We ran rev-vdW-DF2 on CH3F* → CH3* + F* on the Si-terminated C54-TiSi2(111) surface and found that its C-F distance in the transition state (breaking bond) is 1.86 Å, its magnitude of the transition state's imaginary frequency (rigid slab) is 551 cm-1, its net Bader charge on the adsorbate in the transition state is -0.41 e and its zero-point correction to the forward barrier is -0.10 eV. We ran r2SCAN ΔSCF on r2SCAN+rVV10 geometries on a C atom (bonded to H, 2 C and Ru; one of 7 alike) of intact adsorbed Ru(EtCp)2 on clean m-ZrO2(-111) (coverage 0.75 per nm²) (remark: its lab check passed, but had no case like this) and found that its core-level C 1s binding energy (from the vacuum level of the adsorbate-free surface, calibrated to one measured line) is 289.99 eV. We ran r2SCAN on a Ga atom (bonded to 5 O at 1.88 to 2.02 Å) in amorphous In-Ga-Zn oxide (In:Ga:Zn = 2:1:1) (defect-free, quenched sample 4) (remark: such values missed their lab check; a learned potential made the glass) and found that its quadrupole coupling C_Q of ⁷¹Ga is 15.0 MHz and its field-gradient asymmetry η is 0.69. We ran r2SCAN+rVV10 on the ligand transfer F* + Si(CH3)3(NMe2) → NMe2* + SiF(CH3)3, which hands NMe2 to a top In atom (originally bonded to 3 O and 3 F) on bixbyite-structure In2O3(111) fluorinated to 3.4 F per nm² (1.78 nm² cell) and found that its zero-point correction to the activation barrier (from the adsorbed state) is -0.01 eV, its zero-point correction to the transition-state energy (relative to the separated reactants) is -0.02 eV and its zero-point correction to the adsorption energy before reaction is 0 eV. When randomly distributed Ru_Al substitutional defects in tetragonal Ru2Al3 (I4/mmm) (6.0 per 100 lattice sites, or 10% of the Al sites) is calculated with PBEsol, the density is 7.50 g/cm³ and the volume change from the perfect crystal with as many sites (uncertain by 0.5 points or more) is 0.3 %. We ran HSE06 on Si_Ga in GaN (in its lowest form at each charge) (remark: not checked against measurements) and found that its relaxation volume (charge +1, Fermi level at the valence band top) is -5.1 Å³, its relaxation volume (charge +1, Fermi level at the conduction band bottom) is 1.0 Å³, its slope of the formation energy with tensile biaxial strain in the (001) plane (charge +1, Fermi level at the valence band top) is 73 meV/% and its slope of the formation energy with tensile strain under uniaxial stress along [100] (charge +1, Fermi level at the valence band top) is 25 meV/%. We ran transition-state theory on HSE06-D3(BJ)//r2SCAN+rVV10 on the reaction [CH3O3S]* + Hf(NMe2)4 → NMe2* + [CH3O3S]Hf(NMe2)3* (Hf(NMe2)4 = tetrakis(dimethylamido)hafnium) at a full inhibitor layer of methanesulfonic acid (bound by MeSO3H + OH* → CH3SO3* + H2O; 4.2 per nm²), less one molecule per cell, on amorphous HfO2 with 6.7 OH per nm² (1.19 nm² cell, gas at 10 Pa) (remark: not checked against measurements; from a constrained structure, not a true saddle; in the adsorbed product the ligand only bridges to the surface; one patch of a glass that a learned potential made; the product can fall back, so it assumes a further step that takes 1 s; the reference layer relaxed to a lower form; with estimated vibrations) and found that its log10 of the net rate per site in s⁻¹, ignoring competing reactions (150 °C) is -15.5, its log10 of the net rate per site in s⁻¹, ignoring competing reactions (250 °C) is -16.5 and its log10 of the net rate per site in s⁻¹, ignoring competing reactions (350 °C) is -17.2. When single-layer SnS2 stacked on single-layer GaSe in the parallel AbbA CaB arrangement (sites lettered from the bottom, anions in capitals, strained to a common lattice) is calculated with rev-vdW-DF2 (remark: not checked against measurements), the electrostatic potential step (vacuum above minus below) is -77.0 mV, the interlayer shear mode of rigid layers is 15.8 cm-1 and the interlayer breathing mode of rigid layers is 28.4 cm-1. We ran rev-vdW-DF2//PBE0-D3(BJ) on the gas-phase reaction Hdmpd → CH3C(CH3)CHCCH2 + CH3 (Hdmpd: 2,4-dimethyl-1,3-pentadiene, dmpd: 2,4-dimethylpentadienyl) and found that its reaction enthalpy at 298 K is 344.4 kJ/mol. We ran HSE06-D3(BJ)//r2SCAN+rVV10 on the reaction Hf(NEtMe)4 → Hf(NEtMe)3* + NEtMe* (dissociative adsorption) on bare Si(100) surface with buckled (asymmetric) dimers ordered p(2×2) (1.18 nm² cell) (remark: not checked against measurements; other bonds change too) and found that its reaction energy (from the separated reactants to the product) is -4.00 eV. When an O atom (bonded to 3 In and 1 Zn; 2.98 Å from the defect) at interstitial H (charge +1; as a hydroxyl; nearest metals Zn at 2.6 Å, Zn at 2.6 Å, Zn at 2.7 Å, In at 2.9 Å and Ga at 3.1 Å) in a-InGaZnO4 (cooling rate 270 K/ps) is calculated with r2SCAN (remark: such values missed their lab check; a learned potential made the glass), the quadrupole coupling C_Q of ¹⁷O is -2.90 MHz and the field-gradient asymmetry η is 0.79. We ran ωB97X-D3(BJ) on gaseous HfCl4(thf) (name: tetrachloro(tetrahydrofuran)hafnium) and found that its Hirshfeld charge on the Hf atom is 0.59 e, its least positive Hirshfeld charge on one Cl atom is -0.22 e, its most positive Hirshfeld charge on one Cl atom is -0.20 e and its Hirshfeld charge on the tetrahydrofuran ligand is 0.25 e. When an O vacancy near the interface of Al2O3 on GaN(0001) (0.8 Å into the amorphous Al2O3 from interface 1, the Ga face, (0001), of GaN against Al2O3, at a site bonded to 2 Al + 1 Ga, Fermi level at the VBM of GaN, against O2 molecules) is calculated with r2SCAN (remark: one site in one model; a lower structure may be missing; not checked against measurements), the formation energy (charge +2) is 2.45 eV. When substitutional Ge on the Se site in freestanding InSe monolayer is calculated with r2SCAN+rVV10 with spin–orbit coupling (remark: such values missed their lab check), the transition level above valence band (0/-1) is 1.47 eV, the transition level below conduction band (0/-1) is 0.57 eV, the transition level relative to the vacuum level (0/-1) is -4.77 eV, the transition level above valence band (-1/-2) is 2.31 eV, the transition level below conduction band (-1/-2) is -0.27 eV and the transition level relative to the vacuum level (-1/-2) is -3.93 eV. When one added water molecule (whole or as two hydroxyls) in amorphous In-Zn oxide (In:Zn = 1:2) is calculated with DD-PBE0 (remark: a learned potential made the glass; not checked against measurements, and a related check on crystals missed), the standard deviation over sites beside voids of the energy as two hydroxyls less that as the whole molecule is 0.41 eV. When gaseous In(CH3O)(CH3)2 is calculated with ωB97X-D3(BJ), the dipole moment is 2.41 D. When the reaction [C2H5S]* + Hf(NMe2)4 → NMe2* + [C2H5S]Hf(NMe2)3 (Hf(NMe2)4 = tetrakis(dimethylamido)hafnium) at a full inhibitor layer of ethanethiol (bound by EtSH → C2H5S* + ½ H2; 6.1 per nm²) on clean Cu(111) surface (1.48 nm² cell, gas at 10 Pa) is calculated with transition-state theory on optB88-vdW//r2SCAN+rVV10 (remark: not checked against measurements; a higher saddle may lie on the way; a surface atom is drawn up, over an unknown barrier; an inhibitor lifts off the surface, over an unknown barrier; from a constrained structure, not a true saddle; includes a rearrangement of the surface; the top may be a constrained point on the way into the layer; with estimated vibrations), the log10 of the net rate per site in s⁻¹, ignoring competing reactions (150 °C) is -26.8, the log10 of the net rate per site in s⁻¹, ignoring competing reactions (250 °C) is -22.7 and the log10 of the net rate per site in s⁻¹, ignoring competing reactions (350 °C) is -19.9. When the reaction Al* + 3 F* + 2 CH3CN(g) → Al vacancy + AlF3(CH3CN)2(g) at a top Al atom (originally bonded to 3 O and 3 F) on fluorinated (0001)-oriented alpha-phase Al2O3, fluorine areal density 15.3×10¹⁴ cm⁻² (1.37 nm² cell) is calculated with r2SCAN+rVV10 (remark: not checked against measurements), the overall reaction energy per atom removed is 2.89 eV. We ran r2SCAN ΔSCF on r2SCAN+rVV10 geometries on an O atom (in C3H8AlO2; bonded to C and Al; accepting an H bond from O) of the adsorbed product of the step O-AlMe(OiPr)* + H2O → O-Al(OH)(OiPr)* + CH4 (earlier: AlMe2(OiPr) monomer binds at O-H and loses Me as CH4) on α-cristobalite SiO2(101) surface with 4.9 single silanol groups per nm² (coverage 0.61 per nm²) (remark: not checked against measurements; the product may have lower forms) and found that its core-level O 1s binding-energy shift (relative to O bonded to C and Al in gaseous AlMe2(OiPr)) is 0.05 eV, its initial-state part of the O 1s shift (relative to O bonded to C and Al in gaseous AlMe2(OiPr)) is 0.60 eV and its final-state (screening) part of the O 1s shift (relative to O bonded to C and Al in gaseous AlMe2(OiPr)) is -0.55 eV. We ran PBE0-D3(BJ)//ωB97X-D3(BJ) on an intermediate complex in the ligand exchange CuCl + AlH(CH3)2 → CuH + Al(CH3)2Cl in the gas phase (singlet, with both the old and the new bonds) (remark: not checked against measurements) and found that its enthalpy at 298 K relative to the separated reactants is -188.6 kJ/mol. When tetragonal Pt2Si is calculated with r2SCAN (remark: not checked against measurements), the share of the projected density of states at the Fermi level (Si s orbitals) is 5 %, the share of the projected density of states at the Fermi level (Si p orbitals) is 28 %, the share of the projected density of states at the Fermi level (Si d orbitals) is 1 %, the share of the projected density of states at the Fermi level (Pt s orbitals) is 10 %, the share of the projected density of states at the Fermi level (Pt p orbitals) is 6 % and the share of the projected density of states at the Fermi level (Pt d orbitals) is 50 %. When the reaction TiCpCl3(g) + 3/2 [AlCl3]2(g) + 9/2 H2(g) → TiAl(s) + AlCp(g) + AlCl3(g) + 9 HCl(g) is calculated with CCSD(T) with measured sublimation enthalpies and rev-vdW-DF2's formation energy of the solid, the reaction enthalpy at 298 K is 12.73 eV. We ran ωB97M-V/C-PCM//B3LYP-D4 on F⁻-induced Si–N bond scission in Si(NH2)3-NHSi(OH)3 (a cluster representing silicon nitride) in water (3 further explicit waters, etchant at 1 mol/L, associative path) (remark: this method missed its lab check) and found that its Gibbs energy of the fourth intermediate relative to the separated reactants (adduct, 25 °C) is 26.3 kJ/mol, its Gibbs energy of the fifth transition state relative to the separated reactants (Si-N breaks, 25 °C) is 32.9 kJ/mol and its Gibbs energy of the product complex relative to the separated reactants (25 °C) is -28.2 kJ/mol. When N on O's site with added H near the interface of amorphous HfO2 on amorphous InGaZn4O7 (0.5 Å into the amorphous InGaZn4O7 from interface 1) is calculated with r2SCAN (remark: one site in one model; the passivant doesn't stay bonded at the defect; a nearby site is lower; a lower state of another sort isn't counted; includes a wider rearrangement of the stack; its depth differs with its charge; not checked against measurements), the binding energy (positive if bound) relative to a free H atom (Fermi level at the VBM of amorphous InGaZn4O7) is 6.26 eV. When MoOF2 adsorbed on Mo(111) is calculated with detailed balance with unit sticking on RPBE//rev-vdW-DF2 (remark: the same calculation in rev-vdW-DF2 missed its lab check on binding energies), the log10 of the desorption rate constant in s⁻¹ (200 °C) is -29.6, the log10 of the desorption rate constant in s⁻¹ (300 °C) is -21.2 and the log10 of the desorption rate constant in s⁻¹ (400 °C) is -15.3. We ran r2SCAN+rVV10 on a single Li atom on free-standing monolayer 1H-MoS2 doped with O at both S sites of one column (where it lands) and found that its Bader charge of Li is 0.92 e, its shortest Li-O distance is 1.84 Å and its shortest Li-Mo distance is 2.83 Å. When monoclinic β-Ga2O3 (C2/m) with 1.67% of the Ga atoms replaced by Sb (6.3×10²⁰ cm⁻³) (periodic array of neutral dopants, site beside 6 O, at the undoped r2SCAN lattice, site symmetry m, no spin-orbit coupling) is calculated with LAK on r2SCAN geometries (remark: not checked against measurements; another form is close in energy, and other methods may prefer it; the conduction band edge is ill-defined), the shift on doping of the lowest level into which the conduction band edge splits is -0.972 eV, the spectral weight of the lowest level into which the conduction band edge splits is 29 %, the shift on doping of the second-lowest level into which the conduction band edge splits is 0.286 eV and the spectral weight of the second-lowest level into which the conduction band edge splits is 70 %. We ran optB88-vdW//r2SCAN+rVV10 on the reaction AlMe3 → AlMe2* + Me* (AlMe3 = trimethylaluminium) at a full inhibitor layer of aniline (bound by aniline → C6H6N* + ½ H2; 2.0 per nm²), less one molecule per cell, on clean W(110) surface (1.48 nm² cell) (remark: not checked against measurements) and found that its transition-state energy (relative to the separated reactants) is -1.67 eV, its activation barrier (from the adsorbed state) is 0.17 eV and its reaction energy (from the separated reactants to the adsorbed products) is -2.23 eV. When the gas-phase reaction As(SiMe3)3 → As(SiMe3)2 + SiMe3 is calculated with PBE0-D3(BJ), the bond dissociation enthalpy at 298 K is 299.1 kJ/mol and the reaction entropy at 298 K and 1 bar is 210 J/(mol K). When O on N's site in YAl3N4 (Cm) (an ordered alloy, on the 2a site with 2 Al + 2 Y neighbours at a mean 1.99 Å) is calculated with r2SCAN with HSE06 band edges (remark: a lower state may be missing; a further charge may be stable; this method missed its lab check), the highest stable charge is 1 e. We ran r2SCAN+rVV10 on a 5-atom Mo cluster on TiN(111), with a full layer of NH in the places of the next N (lowest form found, unreacted with the surface) (remark: this method missed its lab check; rests on an intact structure that is metastable against reacting with the surface; an idealized termination) and found that its binding energy per atom against isolated adatoms (positive if bound) is 0.90 eV, its energy to detach one atom as an isolated adatom is 0.96 eV, its energy per atom relative to the bulk metal is 2.51 eV, its binding energy per atom against free atoms (positive if bound) is 3.48 eV and its energy to split into adsorbed clusters of 3 and 2 atoms is 2.51 eV. We ran r2SCAN on C15 ZrMo2 (Fd-3m) (remark: not checked against measurements) and found that its share of the projected density of states at the Fermi level (Zr s orbitals) is 1 %, its share of the projected density of states at the Fermi level (Zr p orbitals) is 2 %, its share of the projected density of states at the Fermi level (Zr d orbitals) is 30 %, its share of the projected density of states at the Fermi level (Mo s orbitals) is 8 %, its share of the projected density of states at the Fermi level (Mo p orbitals) is 6 % and its share of the projected density of states at the Fermi level (Mo d orbitals) is 54 %.